First-principles data

ZnAl₂Si₂ (P3̄m1, trigonal) / r2SCAN / mean atomic volume: 18 Å3/atom
cubic Tl₂O₃ / r2SCAN / magnetization M: 0.0 μ_B/atom
NbMn₃Al₈ (Pmmm, orthorhombic), non-spin-polarized / r2SCAN / mean atomic volume: 14 Å3/atom
NiTh₄N₄ (P4/nmm, tetragonal) / r2SCAN / mean atomic volume: 17 Å3/atom
double perovskite Ba₂ZnMoO₆, start: r²SCAN / G₀W₀@r²SCAN / lowest direct r2SCAN+G0W0 bandgap: 3.88 eV / direct QP gap minus fundamental QP gap (G_0W_0 from r2SCAN): 0.06 eV
(130)-oriented BiInO₃ surface (Cmc2₁, orthorhombic) / r2SCAN / γ_surf: 0.6 J/m^2
Fr2NaInCl6 (Fm-3m), compare: mixture / PBEsol / V_PBEsol: 29.50 Å3/atom / energy of formation ΔE_f (GGA-PBEsol): -1.701 eV per atom
RbCuHfS₃ (Cmcm, orthorhombic) / r2SCAN / bulk elastic modulus: 45 GPa
CoSn₂ (I4/mcm, tetragonal) / r2SCAN / site magnetic moment (max.): 0.59 μ_B / saturation magnetisation μ_0M_s: 0.00 T / Fermi-level spin polarization magnitude: 0.00 % / energy gain of the FM state over the most stable alternative spin configuration: -18.3 meV per magnetic atom
Mn2Co4SiAs (P4/mmm) / r2SCAN / shear modulus μ: 107 GPa / modulus of elasticity: 275 GPa
NiIn₃O₆ (Pcca, orthorhombic) / r²SCAN+U / mean atomic volume: 12 Å3/atom
Li₃In₃Sn₅ (R3m, rhombohedral) / r²SCAN+rVV10 / ΔE_f: -0.2 eV per atom
NiMo₂O₇ (Pa3̄, cubic) / r²SCAN+U+rVV10 / D_calc: 3.63 g/cm³ / decomposition energy (negative if stable): 82 meV/atom
Nb₂MoO₆ (P4₂/mnm, tetragonal) / r2SCAN / D_calc: 5.96 g/cm³ / decomposition energy (negative if stable): 46 meV/atom / atomisation energy per atom: 6.50 eV per atom
Fe₂CO₂F₆ (Ima2, orthorhombic) / r²SCAN+rVV10 / D_calc: 3.20 g/cm³ / atomisation energy per atom: 4.85 eV per atom
MgCu₂Ag (R3̄, rhombohedral) / r2SCAN / mean atomic volume: 15 Å3/atom